hexagonal Mo3ReS8 (space group P-6m2) by PBE+D3(BJ) => length of lattice vector a 3.147 Å, lattice parameter c 23.99 Å, volumetric mass density 5.897 g/cm3, average distance from each atom to its closest neighbor 2.398 Å, shortest center-to-vertex distance in the S coordination polyhedron 2.396 Å, distance from S to its farthest first-shell neighbor 2.400 Å
Mg4GeSiO8 (space group P3m1), +1.6% uniaxial strain along [0001], other dimensions held by rev-vdW-DF2 => directional harmonic mean hole mass ⟨1/m_h*⟩⁻¹ 2.900 m_e
hexagonal MgZrHg6 (space group P-6m2) by PET-OMat-S (machine-learned potential) => second-order elastic constant C44 14.93 GPa, ν_VRH 0.431
orthorhombic Ge3SnZr2O9 (space group Cmmm), at a pressure of 12 GPa by r2SCAN meta-GGA => length of lattice vector a 5.766 Å, b lattice parameter 17.00 Å, lattice parameter c 3.896 Å, volumetric mass density 5.765 g/cm3, average distance from each atom to its closest neighbor 2.044 Å
simple cubic Sb by r2SCAN meta-GGA => ⟨v_F⟩ 16.61 10⁵ m/s
orthorhombic ZnAl2S2Se2 (space group Cmm2) by r2SCAN meta-GGA (remark: doubtful: it includes the strain energy of another functional's geometry) => ΔH_f -1.08 eV/atom
monoclinic ordered Sn0.125Ge0.875S0.25Se0.75 (space group Pm), (001) in-plane biaxial strain of +0.8% by rev-vdW-DF2 => electron effective mass 0.24 m_e
tetragonal ordered Sc0.5In0.5N (space group P4/mmm) by DFT (PBEsol) => Hill-averaged shear modulus G_H 120.9 GPa, Hill Young's modulus E_H 300.3 GPa, second-order elastic constant C11 381.6 GPa, second-order elastic constant C12 83.38 GPa, second-order elastic constant C13 127.2 GPa
cubic BaCaZrNbO6 (space group F-43m) by DFT (PBE) (remark: doubtful: it includes the strain energy of another functional's geometry) => ΔH_f -2.95 eV/atom
Fe2Pt3Ni3 (space group Pmmm) by PET-OMat-S (machine-learned potential) => atomic volume 13.0 Å^3/atom
MgHF (space group F-43m) by TPSS => directional harmonic mean hole mass ⟨1/m_h*⟩⁻¹ 0.908 m_e
InGa2AlSe4 (space group P3m1), +2% biaxial strain in the (0001) plane, other dimensions held by PBE+D3(BJ) (remark: doubtful) => electron effective mass 0.10 m_e